First-principles data

r2SCAN gives RuV2B2 (#127) an interband imaginary permittivity ε″ at 3 eV of 24 and an interband imaginary permittivity ε″ at 5 eV of 12. r2SCAN + spin-orbit coupling predicts that GaCo2Sc (#123) has an orbital moment of Co for c-axis magnetisation of 0.046 Bohr magnetons and a Co orbital magnetic moment (spin quantization axis along a) of 0.058 Bohr magnetons.